First-principles data

orthorhombic Zn4Ni4Y3 in Immm by r2SCAN => Y 4d contribution to N(EF) in states per eV per Y atom 0.67, Ni 3d contribution to N(EF) in states per eV per Ni atom 0.38, Zn 3d contribution to N(EF) in states per eV per Zn atom 0.009
orthorhombic Sn2InPt2NiCe3 in Amm2 by r2SCAN => Ce 5d contribution to N(EF) in states per eV per Ce atom 0.29, Ce 4f contribution to N(EF) in states per eV per Ce atom 1.75, Ni 3d contribution to N(EF) in states per eV per Ni atom 0.16, Pt 5d contribution to N(EF) in states per eV per Pt atom 0.073, In 5s contribution to N(EF) in states per eV per In atom 0.018, In 5p contribution to N(EF) in states per eV per In atom 0.19
rhombohedral ordered SnSe0.5S0.5 in R-3m by r2SCAN+rVV10 => Sn 5s contribution to N(EF) in states per eV per Sn atom 0.004, Sn 5p contribution to N(EF) in states per eV per Sn atom 0.016, Se 4p contribution to N(EF) in states per eV per Se atom 0.006, S 3p contribution to N(EF) in states per eV per S atom 0.006
LaAu2In3 in C2/m by r2SCAN => La 5d contribution to N(EF) in states per eV per La atom 0.57, La 4f contribution to N(EF) in states per eV per La atom 0.075, Au 5d contribution to N(EF) in states per eV per Au atom 0.051, In 5s contribution to N(EF) in states per eV per In atom 0.041, In 5p contribution to N(EF) in states per eV per In atom 0.26
Y4Pt in I4/m by r2SCAN => Y 4d contribution to N(EF) in states per eV per Y atom 0.55, Pt 5d contribution to N(EF) in states per eV per Pt atom 0.17
Mn6FeZnN2 in P4/mmm by r2SCAN => Mn 3d contribution to N(EF) in states per eV per Mn atom 0.45, Fe 3d contribution to N(EF) in states per eV per Fe atom 0.60, Zn 3d contribution to N(EF) in states per eV per Zn atom 0.010, N 2p contribution to N(EF) in states per eV per N atom 0.063
La2Pd6AsP in Pmmn by r2SCAN => La 5d contribution to N(EF) in states per eV per La atom 0.57, La 4f contribution to N(EF) in states per eV per La atom 0.049, Pd 4d contribution to N(EF) in states per eV per Pd atom 0.16, As 4s contribution to N(EF) in states per eV per As atom 0.072, As 4p contribution to N(EF) in states per eV per As atom 0.27, P 3p contribution to N(EF) in states per eV per P atom 0.21
tetragonal Al2Pt2NiCoTi2 in P-4m2 by r2SCAN => Ti 3d contribution to N(EF) in states per eV per Ti atom 0.70, Co 3d contribution to N(EF) in states per eV per Co atom 0.13, Ni 3d contribution to N(EF) in states per eV per Ni atom 0.87, Pt 5d contribution to N(EF) in states per eV per Pt atom 0.25, Al 3p contribution to N(EF) in states per eV per Al atom 0.19
orthorhombic Ni13Co3 in Amm2 by r2SCAN => Co 3d contribution to N(EF) in states per eV per Co atom 1.04, Ni 3d contribution to N(EF) in states per eV per Ni atom 1.26
monoclinic Cr5ZrP3 in P21/m by r2SCAN => Zr 4d contribution to N(EF) in states per eV per Zr atom 0.43, Cr 3d contribution to N(EF) in states per eV per Cr atom 0.57, P 3p contribution to N(EF) in states per eV per P atom 0.080
CaFe2Ge3 in Cmcm by r2SCAN => Ca 3d contribution to N(EF) in states per eV per Ca atom 0.086, Fe 3d contribution to N(EF) in states per eV per Fe atom 0.29, Ge 4s contribution to N(EF) in states per eV per Ge atom 0.016, Ge 4p contribution to N(EF) in states per eV per Ge atom 0.079
tetragonal Zn2Rh3Mg in P4/mmm by r2SCAN => Rh 4d contribution to N(EF) in states per eV per Rh atom 0.68, Zn 3d contribution to N(EF) in states per eV per Zn atom 0.022
orthorhombic Cu4SBr3 in Pmn21 by r2SCAN => Cu 3d contribution to N(EF) in states per eV per Cu atom 0.75, S 3p contribution to N(EF) in states per eV per S atom 1.11, Br 4p contribution to N(EF) in states per eV per Br atom 0.31
tetragonal Al3GaPt4Ca2 in P-4m2 by r2SCAN => Ca 3d contribution to N(EF) in states per eV per Ca atom 0.40, Pt 5d contribution to N(EF) in states per eV per Pt atom 0.37, Ga 4s contribution to N(EF) in states per eV per Ga atom 0.047, Ga 4p contribution to N(EF) in states per eV per Ga atom 0.57, Al 3p contribution to N(EF) in states per eV per Al atom 0.46
hexagonal Sn3AuY5 in P63/mcm by r2SCAN => Y 4d contribution to N(EF) in states per eV per Y atom 0.98, Au 5d contribution to N(EF) in states per eV per Au atom 0.061, Sn 5s contribution to N(EF) in states per eV per Sn atom 0.011, Sn 5p contribution to N(EF) in states per eV per Sn atom 0.13
hexagonal Bi2AgZr6 in P-62m by r2SCAN => Zr 4d contribution to N(EF) in states per eV per Zr atom 1.00, Ag 4d contribution to N(EF) in states per eV per Ag atom 0.14, Bi 6s contribution to N(EF) in states per eV per Bi atom 0.007, Bi 6p contribution to N(EF) in states per eV per Bi atom 0.080
Ir2PtB2 in I4/mmm by r2SCAN => Ir 5d contribution to N(EF) in states per eV per Ir atom 0.47, Pt 5d contribution to N(EF) in states per eV per Pt atom 0.56, B 2p contribution to N(EF) in states per eV per B atom 0.10
tetragonal Pt2NiMg in I4/mmm by r2SCAN => Ni 3d contribution to N(EF) in states per eV per Ni atom 1.20, Pt 5d contribution to N(EF) in states per eV per Pt atom 0.39
rhombohedral Rh3Y2Si in R-3m by r2SCAN => Y 4d contribution to N(EF) in states per eV per Y atom 0.42, Rh 4d contribution to N(EF) in states per eV per Rh atom 0.39, Si 3p contribution to N(EF) in states per eV per Si atom 0.40
tetragonal GaAu6Cu2 in P42/mnm by r2SCAN => Cu 3d contribution to N(EF) in states per eV per Cu atom 0.12, Au 5d contribution to N(EF) in states per eV per Au atom 0.095, Ga 4s contribution to N(EF) in states per eV per Ga atom 0.12, Ga 4p contribution to N(EF) in states per eV per Ga atom 0.47
orthorhombic Cu2Ni2Ti in Immm by r2SCAN => Ti 3d contribution to N(EF) in states per eV per Ti atom 0.92, Ni 3d contribution to N(EF) in states per eV per Ni atom 0.50, Cu 3d contribution to N(EF) in states per eV per Cu atom 0.10
orthorhombic AlPt6La2Si in Pmmn by r2SCAN => La 5d contribution to N(EF) in states per eV per La atom 0.48, La 4f contribution to N(EF) in states per eV per La atom 0.051, Pt 5d contribution to N(EF) in states per eV per Pt atom 0.28, Al 3p contribution to N(EF) in states per eV per Al atom 0.44, Si 3p contribution to N(EF) in states per eV per Si atom 0.51
trigonal IrInPdO6 in P-31c by r2SCAN => Pd 4d contribution to N(EF) in states per eV per Pd atom 0.11, In 5s contribution to N(EF) in states per eV per In atom 0.008, In 5p contribution to N(EF) in states per eV per In atom 0.018, Ir 5d contribution to N(EF) in states per eV per Ir atom 1.04, O 2p contribution to N(EF) in states per eV per O atom 0.18
monoclinic Y6Si2SbSe3 in C2/m by r2SCAN+rVV10 => Y 4d contribution to N(EF) in states per eV per Y atom 0.29, Si 3p contribution to N(EF) in states per eV per Si atom 0.087, Sb 5s contribution to N(EF) in states per eV per Sb atom 0.001, Sb 5p contribution to N(EF) in states per eV per Sb atom 0.073, Se 4p contribution to N(EF) in states per eV per Se atom 0.040